Task: estimate the r2SCAN+rVV10 result for Ru2YMg2 (space group I4/mmm, No. 139).
Answer: magnetic moment 0.40 μ_B/atom